Calculated properties

* Al$_{5}$N$_{3}$P$_{2}$ in I4/mmm, #139, lattice parameters set to Al$_{5}$N$_{3}$As$_{2}$ values: r2SCAN mean nearest-neighbor separation 2.041 Å, mean distance between the phosphorus site and the 4 closest atoms 2.339 Å
* Ti$_{3}$Pt$_{2}$NiSi$_{3}$ (titanium platinum nickel silicide) in P3m1, #156, +1% uniaxial deformation along [11$\bar{2}$0]: r2SCAN theoretical bandgap 0.98 eV